Computed values

r2SCAN ΔSCF on r2SCAN+rVV10 geometries predicts that a C atom (bonded to 3 H and O; one of 4 alike) of intact adsorbed Si(OMe)4 on bare Cu(111) (coverage 1.14 per nm²) (remark: not checked against measurements) has an initial-state part of the C 1s shift (relative to C bonded to 3 H and O in gaseous Si(OMe)4, after adding the adsorbate-free surface's work function) of 1.29 eV.
r2SCAN+rVV10//rev-vdW-DF2 predicts that CH<sub>3</sub>CH<sub>2</sub>CCHCCHCH* → CHCHCCHC* + C<sub>2</sub>H<sub>5</sub>* on Co/Si-terminated CoSi<sub>2</sub>(110) (remark: not checked against measurements) has a reaction energy E<sub>rxn</sub>, non-interacting separate adsorbates of 0.61 eV.
RPBE at r2SCAN's lattice gives a complex of a niobium atom occupying a zirconium lattice site and the hydrogen interstitial in monoclinic ZrO<sub>2</sub> (space group P2<sub>1</sub>/c) (charge +1, C1 symmetry, local vibrational mode: the highest of 2, mainly a stretch of O-H) a harmonic wavenumber ν̃ of 3401 cm⁻¹.
r²SCAN predicts that silver diffusion via vacancies in TiRu (space group Pm-3m) (Ti-site substitutional–vacancy pair, vacancy also on the Ti site) (remark: this method missed its lab check; may not be converged with the cell's size; an upper bound) has an extrinsic diffusion activation energy (fixed vacancy concentration) of 2.86 eV.
r2SCAN + T-matrix and Boltzmann transport predicts that interstitial Mg in α-Ga2O3 (space group R-3c) (charge +2, no free-carrier scattering, 1e20 defects/cm³, 300 K, relaxation-time approximation) (remark: this method missed its lab check on dopants that give free carriers; the defect's scattering is probably a little low) has a vibrational frequency below which modes carry 50% of the phonon heat flux of 2.3 THz and a MFP below which phonons contribute 50% of the lattice thermal conductivity of 71 nm.
rev-vdW-DF2 predicts that the SiI<sub>2</sub> adsorbate on the silicon-terminated (110) face of Mo<sub>3</sub>Si already covered by 11.8 additional silicon atoms per square nanometer (cell cross-section 1.35 nm^2) (remark: the surface itself rearranges; an adsorbed state may be short-lived) has a minimum Si(ads)-Si(surf) bond distance of 2.38 Å and a largest I-Si bond length inside the adsorbate of 2.51 Å.
HSE06 on r2SCAN geometries gives an In atom (bonded to 5 O; to 6 O without the defect; 3.68 Å from the defect) at interstitial H (charge -1; as a hydroxyl; nearest metals In at 2.4 Å, Ga at 2.4 Å, Ga at 2.5 Å, Ga at 2.8 Å and Ga at 3.1 Å) in non-crystalline In-Ga oxide of metal composition In:Ga = 1:1 (remark: such values missed their lab check, which had only other elements; a learned potential made the glass; it may ionize in a larger cell; metals trap two of the electrons, and in HSE06 such forms are almost never as stable as charge +1) a ¹¹⁵In NMR quadrupolar coupling parameter C_Q of -263 MHz.
r2SCAN on HSE06 geometries gives a complex of a boron atom occupying a silicon lattice site and a nitrogen atom occupying an oxygen lattice site in hafnon (HfSiO<sub>4</sub>) (charge +3, spin 1/2, about C1 symmetry, nucleus: Hf with 8 O at 2.06 to 2.59 Å, 3.37 Å from the atom with the most spin) (remark: the isotropic part lacks core polarization) an isotropic hyperfine coupling constant of ¹⁷⁷Hf of 12.7 MHz and a ¹⁷⁷Hf dipolar HFC A<sub>dip</sub> (A∥ = A<sub>iso</sub> + 2A_dip) of 1.78 MHz.